tetragonal LaPd₂Ge₂ [I4/mmm]
functional: DFT (r2SCAN)
electronic density of states near the Fermi level (within about 0.2 eV): 0.507 states/eV per atom

monoclinic CoNi₃SiGe₃ [Pm], +2.25% shear deformation between [100] and [010]
functional: DFT (PBE)
electronic density of states near the Fermi level (within about 0.2 eV): 0.329 states/eV per atom
E(ε) − E(0): 2.559 meV/atom
shear stress: 2.793 GPa